| Formula | Space group | Method | Result | experiment |
|---|---|---|---|---|
| Cu₂NiPdSr₄ | P6̄m2 | DFT-r2SCAN | mass per unit volume 4.28 g/cc; formation energy ΔEcp relative to the most competing phases 27 meV atom⁻¹; cohesive energy 3.15 eV/atom; electronic density of states at the Fermi level N(EF) 0.71 per eV per atom | - |
| Pb3O4 | P42/mbc | DFT-r2SCAN | mass per unit volume 8.67 g/cc; formation energy ΔEcp relative to the most competing phases -26 meV atom⁻¹; cohesive energy 4.00 eV/atom | density 9.1 g/cm³ (298 K), cohesive energy 3.3927 eV per atom (tetragonal, 0 K) |